Computed values

* W diffusion along the Σ13 (31-40)[0001] symmetric tilt grain boundary in hcp Ru: PBEsol (remark: the same calculation in r2SCAN missed its lab check) migration energy of the substitutional tungsten–ruthenium vacancy complex along [0001] 1.70 eV, migration energy of the substitutional tungsten–ruthenium vacancy complex along [5-720] 1.73 eV, activation energy for migration of the W interstitial or interstitialcy along [0001] 0.91 eV